Simulation summary

underdense amorphous InGaZnO4 of density 5.24 g/cm³, O atom (bonded to 2 In and 1 Ga; 2.17 Å from the defect) at interstitial H (charge +1; as a hydroxyl; nearest metals In at 2.4 Å, In at 2.6 Å, Ga at 2.9 Å, Ga at 3.0 Å and Zn at 3.2 Å) by DFT (r2SCAN) (remark: such values missed their lab check; a learned potential made the glass) => nuclear quadrupole coupling constant C_Q of ¹⁷O -3.19 MHz, asymmetry parameter of the nuclear quadrupole interaction 0.78